First-principles data

Crystal; System; Theory; Result
dimerized Si(100)-(2×1), θ(H) = 1 ML, one H on every dimer atom; reaction Si-H* + SiMe3(NMe2) → Si-SiMe3* + HNMe2 (ligand exchange on a hydrogen-ended surface), 1.18 nm² simulation cell; r²SCAN+rVV10; "ZPE(TS) − ZPE(adsorbed state) 0.10 eV; ΔZPE of the transition state relative to the separated reactants 0.11 eV; ZPE correction to the adsorption energy of the unreacted adsorbed state 0.00 eV; zero-point vibrational contribution to the energy of reaction, from isolated reactants to isolated products 0.12 eV"
hydroxylated α-cristobalite SiO2(101) with 4.9 single silanols per nm²; "etch step (*CH2)(*O)2SiF + HF(g) → (*O)2SiF2 + *CH3 (HF breaking the Si-C back bond; CH2 in place of one of the site's O neighbours), in-plane supercell area: 1.63 nm2"; r²SCAN+rVV10; "ΔE_ZPE for the barrier measured from the adsorbed state -0.11 eV; zero-point correction to the apparent activation barrier, measured from the separated reactants -0.02 eV; ZPE correction to the adsorption energy before reaction 0.08 eV; change in zero-point energy from the separated reactants to the product 0.13 eV"
hydrogen-passivated germanium (110) surface outside the reaction site; reaction AsH2C(CH3)3(g) → AsHC(CH3)3* + H* (dissociative adsorption) at two bonded surface atoms (bare Ge and bare Ge), 1.36 nm² simulation cell; r²SCAN+rVV10; "ZPE(TS) − ZPE(adsorbed state) -0.10 eV; ΔZPE of the transition state relative to the separated reactants -0.07 eV; ZPE correction to the adsorption energy of the unreacted adsorbed state 0.03 eV; zero-point correction to ΔE_rxn, from the separated reactants to the product 0.01 eV"
clean Ge(001) 2×1; reaction Si (adatom) + Ge (top layer) → Si (top layer) + Ge (adatom) (an adatom's exchange into the top layer), 2.56 nm² simulation cell; r²SCAN+rVV10; "ZPE correction to the barrier -0.01 eV; zero-point energy correction to the reaction energy 0.00 eV"